Computed values

Crystal; Symmetry; Case; Theory; Result
Mg₄CaSrO₆; C2/m, no. 12; +1.5% biaxial strain in the (001) plane, other dimensions held; PET-MAD-S 1.6 (machine-learned potential); "E(ε) − E(0) 5.050 meV/atom; mean in-plane stress σ_∥ (positive = tensile) 4.431 GPa"
SnCdAs₂; Ama2, no. 40; +0.75% biaxial strain in the (001) plane; PET-MAD-S 1.6 (machine-learned potential); "E(ε) − E(0) 0.580 meV/atom; mean in-plane stress σ_∥ (positive = tensile) 0.434 GPa"
HfCrRuAl; F-43m; +1.6% biaxial strain in the (111) plane; SevenNet-0 (machine-learned potential); "E(ε) − E(0) 5.213 meV/atom; mean in-plane stress σ_∥ (positive = tensile) 3.487 GPa"
Cd₂CaP₂; P3̄m1, no. 164; +2% biaxial strain in the (0001) plane; PET-MAD-S 1.6 (machine-learned potential); "E(ε) − E(0) 7.161 meV/atom; mean in-plane stress σ_∥ (positive = tensile) 2.486 GPa"
UCdO4; R-3m; +4.5% biaxial strain in the (0001) plane, other dimensions held; MACE-MPA-0+D3(BJ) (machine-learned potential); "E(ε) − E(0) 50.81 meV/atom; mean in-plane stress σ_∥ (positive = tensile) 12.25 GPa"
AlTeS; P21/c; +3% shear strain between [010] and [001]; PET-OMat-S (machine-learned potential); "E(ε) − E(0) 4.539 meV/atom; shear stress τ 2.007 GPa"
scheelite-type WBaO₄; -; -1.5% biaxial strain in the (001) plane; PET-OMat-S (machine-learned potential); "E(ε) − E(0) 2.569 meV/atom; mean in-plane stress σ_∥ (positive = tensile) -1.585 GPa"
Ru3PtNiAl5; P4mm; +4.5% shear strain between [001] and [100]; MACE-MPA-0 (machine-learned potential); "E(ε) − E(0) 8.477 meV/atom; shear stress τ 4.479 GPa"
VTiN₂; C2/m, no. 12; -0.75% uniaxial strain along [001]; CHGNet 0.3.0 (machine-learned potential); "E(ε) − E(0) 0.195 meV/atom; σ (uniaxial, tension positive) -0.868 GPa"
MnGeO₃ ilmenite; -; -1.5% biaxial strain in the (0001) plane; SevenNet-0 (machine-learned potential); "E(ε) − E(0) 5.242 meV/atom; mean in-plane stress σ_∥ (positive = tensile) -5.153 GPa"
In₄BNP₄; R3m, no. 160; -1.2% uniaxial strain along [0001]; PBEsol; "E(ε) − E(0) 1.478 meV/atom; σ (uniaxial, tension positive) -1.881 GPa"
Al₅Ag₃; Cm, no. 8; -1% biaxial strain in the (001) plane; PET-MAD-S 1.6 (machine-learned potential); "E(ε) − E(0) 1.424 meV/atom; mean in-plane stress σ_∥ (positive = tensile) -1.441 GPa"
Ti₃ZrB₂; P1̄, no. 2; +0.75% biaxial strain in the (100) plane; PET-MAD-S 1.6 (machine-learned potential); "E(ε) − E(0) 1.333 meV/atom; mean in-plane stress σ_∥ (positive = tensile) 2.010 GPa"
NpOSe; P4/nmm, no. 129; +0.8% uniaxial strain along [100]; MACE-MPA-0 (machine-learned potential); "E(ε) − E(0) 0.437 meV/atom; σ (uniaxial, tension positive) 0.987 GPa"
Ir₇Nb₅; Pmm2, no. 25; +2.4% uniaxial strain along [010]; CHGNet 0.3.0 (machine-learned potential); "E(ε) − E(0) 2.388 meV/atom; σ (uniaxial, tension positive) 1.879 GPa"
Mg2LaTaO6; R-3; +1% uniaxial strain along [11-20]; r2SCAN; "E(ε) − E(0) 0.836 meV/atom; σ (uniaxial, tension positive) 2.225 GPa"
AlZnY; P6₃/mmc, no. 194; -3.6% biaxial strain in the (0001) plane; SevenNet-0 (machine-learned potential); "E(ε) − E(0) 19.53 meV/atom; mean in-plane stress σ_∥ (positive = tensile) -3.873 GPa"
PbPd₂; P6₃/mmc, no. 194; +2% biaxial strain in the (0001) plane, other dimensions held; SevenNet-l3i5 (machine-learned potential); "E(ε) − E(0) 10.50 meV/atom; mean in-plane stress σ_∥ (positive = tensile) 4.244 GPa"
Co₃V; P6₃/mmc, no. 194; -3% biaxial strain in the (0001) plane; MEAM (force field); "E(ε) − E(0) 20.88 meV/atom; mean in-plane stress σ_∥ (positive = tensile) -10.53 GPa"
Ti₂VSi₃C₆; P3m1, no. 156; +2% uniaxial strain along [11-20]; MACE-MPA-0 (machine-learned potential); "E(ε) − E(0) 2.932 meV/atom; σ (uniaxial, tension positive) 4.018 GPa"
wadsleyite (Mg₂SiO₄); Imma, no. 74; +2.4% biaxial strain in the (001) plane; r2SCAN; "E(ε) − E(0) 11.67 meV/atom; mean in-plane stress σ_∥ (positive = tensile) 8.005 GPa"
In₅C₃N; P6₃mc, no. 186; +1.5% biaxial strain in the (10-10) plane, other dimensions held; PET-OMAD-S (machine-learned potential); "E(ε) − E(0) 5.233 meV/atom; mean in-plane stress σ_∥ (positive = tensile) 3.226 GPa"
Si₅C₂Ge₃; R3m, no. 160; +2.25% shear strain between [11-20] and [1-100]; MACE-MPA-0 (machine-learned potential); "E(ε) − E(0) 0.624 meV/atom; shear stress τ 0.532 GPa"
CH₇N₇O₄; Pc, no. 7; +0.75% biaxial strain in the (001) plane; r2SCAN+D4; "E(ε) − E(0) 0.073 meV/atom; mean in-plane stress σ_∥ (positive = tensile) 0.164 GPa"